Calculated properties

When centrosymmetric tetragonal P42/nmc Hf<sub>0.5</sub>Zr<sub>0.5</sub>O<sub>2</sub> with Se on 1.56% of the anion positions (σ = 0, single SQS configuration, Hf<sub>16</sub>Zr<sub>16</sub>O<sub>63</sub>Se) is calculated with LDA (remark: the same calculation in r2SCAN+rVV10 missed its lab check; the tetragonal cell is distorted, and is tetragonal only on average), the ΔE vs. Pca2_1 is 49.9 meV per formula unit.
When the etch step *Y + *OH + HF(g) → *Y-F + H2O(g) (HF turning OH into H2O; once the site has reacted with 1 HF) on clean bixbyite Y<sub>2</sub>O<sub>3</sub>(111) surface (periodic slab with a lateral area of 1.94 nm²) is calculated with rev-vdW-DF2//r²SCAN+rVV10 (remark: not checked against measurements), the E<sub>ads</sub> of the reactant (negative if bound) is -1.10 eV, the reaction energy from separated reactants to separated products is -0.53 eV, the ΔE (separated reactants → adsorbed products) is -1.34 eV and the desorption energy of the gas-phase product is 0.81 eV.
We ran HSE06 on r²SCAN+rVV10 geometries on polar orthorhombic (Pca21) ZrO<sub>2</sub> with Sc on 12.5% of the cation sites and Mo on 6.25% of the cation sites (stress-free, one Zr<sub>26</sub>Sc<sub>4</sub>Mo<sub>2</sub>O<sub>64</sub> SQS, homogeneous ferroelectric reversal, oxygen shifting across the cation planes via the Pbcm phase) (remark: not checked against measurements) and found that its ΔE<sub>sw</sub> (switching barrier) is 177.6 meV per formula unit.
We ran LC-ωPBE-D3(BJ)/SMD//B3LYP-D4 on cleavage of Hf–O in Hf(OH)<sub>3</sub>–OZr(OH)<sub>3</sub> by HF<sub>2</sub>⁻ (aq.), doped or mixed HfO<sub>2</sub> cluster model (3 additional explicit H₂O, etchant at 1 mol L⁻¹, path starting with binding of the new group at the metal center) (remark: this method missed its lab check; includes the metal's uptake of water; the metal may hold too few waters; forms with a further bridge, which can be much lower, were left out) and found that its relative Gibbs energy of the post-reaction complex (25 °C, separated reactants as zero) is -149.8 kJ/mol.
When a surface Ge atom (bonded to 3 Ge, and to C of the adsorbate; 0.4 Å below the adsorbate-free surface's top heavy atom) beside reacted AlEt3 (split into C4H10Al (on Ge) and C2H5 (on Ge)) on bare Ge(100), with buckled dimers (p(2×2)) (coverage 0.78 per nm²) is calculated with HSE06 ΔSCF on r²SCAN+rVV10 geometries (remark: its lab check passed, but had no case like this; a 3p hole stands in for the 3d one; other products may be lower), the Ge 3d5/2 BE (vs. E<sub>vac</sub> of the adsorbate-free surface, one-point calibration to experiment) is 33.75 eV and the E<sub>B</sub>(Ge 3d5/2) − E<sub>B</sub>(substrate Ge 3d5/2) is -0.07 eV.
When Fe on Hf's site in monoclinic HfO2 (P21/c) (charge -2, 4 unpaired electrons, no free-carrier scattering, 1e20 defects/cm³) is calculated with r²SCAN + T-matrix and Boltzmann transport (remark: this method missed its lab check on dopants that give free carriers; the defect's scattering is probably a little low; leaves out scattering by the defect's spin or reorientation; the host's anharmonic force constants fit less well than usual), the ⟨τ<sub>ph</sub>-def⁻¹⟩ at 1.5 THz (IFC perturbation only) is 5.3 ns⁻¹, the ⟨τ<sub>ph</sub>-def⁻¹⟩ at 2 THz (IFC perturbation only) is 51 ns⁻¹, the ⟨τ<sub>ph</sub>-def⁻¹⟩ at 3 THz (IFC perturbation only) is 83 ns⁻¹, the ⟨τ<sub>ph</sub>-def⁻¹⟩ at 4 THz (IFC perturbation only) is 65 ns⁻¹, the ⟨τ<sub>ph</sub>-def⁻¹⟩ at 6 THz (IFC perturbation only) is 83 ns⁻¹ and the ⟨τ<sub>ph</sub>-def⁻¹⟩ at 8 THz (IFC perturbation only) is 86 ns⁻¹.
When bare buckled-dimer Si(100), p(2×2) cell, following sulfur adsorption to 6.8 × 10¹⁴ cm⁻² (lateral cell area of 1.18 nm²) is calculated with HSE06//r²SCAN+rVV10 (remark: a rebuilt layer, which a real surface needn't reach; r2SCAN+rVV10 missed its lab check on level shifts), the change in the vacuum level from the unmodified surface, with potentials aligned deep in the slab is 0.66 eV.
When a Si vacancy near the SiO<sub>2</sub>/Si(111) interface (1.9 Å deep on the Si side of interface 1, 4 Si bonds at the site) is calculated with HISS (remark: one site in one model; a nearby site is lower; a lower state of another sort isn't counted; the carrier is trapped on other atoms nearby; the same calculation in HSE06 missed its lab check), the energy of the 0/-2 charge transition level above the valence-band maximum of silicon is 1.30 eV.
We ran r²SCAN+rVV10 on tetragonal (P42/nmc) HfO2 with Sr on 3.12% of the cation sites, compensating vacancies on 1.56% of the O sites and uncompensated vacancies on 3.12% of the O sites (stress-free, one quasi-random Hf31SrO61 cell) (remark: not checked against measurements; the tetragonal cell is distorted, and is tetragonal only on average) and found that its ε<sub>∞</sub> (mean) is 5.04.
We ran r²SCAN+rVV10//rev-vdW-DF2 on the reaction CH3CH2OH* → CH2CH2OH* + H* on Ru(0001) precovered with 9.8 O per nm² (1.02 nm² cell) (remark: the same calculation in rev-vdW-DF2 missed its lab check on clean surfaces' barriers) and found that its energy barrier for the surface reaction from the adsorbed initial state is 0.96 eV, its E<sub>a</sub>,rev (from separately adsorbed products) is 0.38 eV and its TS energy shift, covered minus clean surface, gas-referenced is -0.01 eV.
We ran optB88-vdW on rev-vdW-DF2 geometries on an ordered monolayer of the phosphonic acid C6H2F5O3P (R-PO(OH)2 → RPO3H* + H*, R = pentafluorophenyl, H* on a surface anion) on unmodified AlN (10-10) surface (remark: this kind of calculation missed its lab check; at one density or more, protons moved, so the layer isn't quite the equation's product; at one density or more, the molecules pull a cation off the surface, and may etch it) and found that its most favourable monolayer density in terms of energy per molecule (of 2.59, 3.24 and 4.32) is 3.24 molecules/nm².
We ran RPBE//rev-vdW-DF2 on the surface reaction MoCl<sub>5</sub>_ads → MoCl<sub>4</sub>_ads + Cl_ads on Mo(110) with 5.3 × 10¹⁴ cm⁻² of preadsorbed CO (simulation cell of 1.12 nm² in the surface plane) (remark: any barrier to entering the layer is left out) and found that its transition-state energy relative to the gas-phase reactant is -3.31 eV.